Computed values

Compound, Symmetry, Case, Method, E_form [eV/atom]
La2Si2O7 (lanthanum pyrosilicate), "Pnma, #62", -, HSE06, -3.35
Zn2HfO4, "R-3m, #166", -, r2SCAN, -2.39
HgBeO2, "Cccm, #66", -, r2SCAN+rVV10, -1.51
HfCuAg2, "P4/nmm, #129", -, r2SCAN, -0.06
Mg2MnAl2V3O2(PO4)4(OH)F, "Pm, #6", -, r2SCAN+U, -2.58
MgNpRuO6, "P42nm, #102", -, r2SCAN, -2.39
MnFeB, "Cmcm, #63", -, r2SCAN, -0.26
NaGaH4, P21/c, -, r2SCANh, -0.02
Bi2FeO5, "Pnnm, #58", -, r2SCAN+U+rVV10, -1.41
Cu4Bi2O, "P-1, #2", -, r2SCAN+rVV10, -0.24
Hf3Si8, Pmn21, no spin, r2SCAN, -0.31
IrSbTe4, "P21/c, #14", -, r2SCAN+rVV10, -0.18
GaGeCO6, "P-1, #2", -, r2SCAN+rVV10, -1.65
InRuO3, P63, -, r2SCAN, -1.31
RhZn3As3, "P1, #1", -, r2SCAN+rVV10, -0.27
Ta3C, C2/m, -, r2SCAN, -0.50
VSbO4Se, "P21, #4", -, r2SCAN+U+rVV10, -1.75
Zr6MnRu3Ga2O2, "Imm2, #44", -, r2SCAN, -1.24
Ni3PdSb3, "R-3m, #166", -, r2SCAN, -0.26
Zn3SnO5, P63/mmc, -, r2SCAN+rVV10, -1.57
Cu2RuO3, "C2/m, #12", -, r2SCAN, -0.77
CuIn2Ge2N5, "P21, #4", -, r2SCAN, -0.06
KNa2Sb, "Pmmn, #59", -, HSEsol, -0.49
NaCaBiSnTe4, Pmmm, -, r2SCAN+rVV10, -0.81